Q: What does DFT (PBEsol) give for BaZnSn (C2/m)?
A: The calculated density is 6.434 g/cc, the average nearest-neighbour interatomic distance is 2.968 Å, the a is 11.48 Å, the lattice parameter b is 4.975 Å, the c-axis lattice parameter is 8.088 Å and the conventional unit cell angle β is 134.1 °.

Q: What does HSE06 hybrid DFT give for LiBaBi (P4/nmm)?
A: The calculated density is 6.010 g/cc, the average nearest-neighbour interatomic distance is 3.158 Å, the a is 5.029 Å, the c-axis lattice parameter is 7.720 Å and the average of the 4 shortest interatomic distances from the Bi site is 2.995 Å.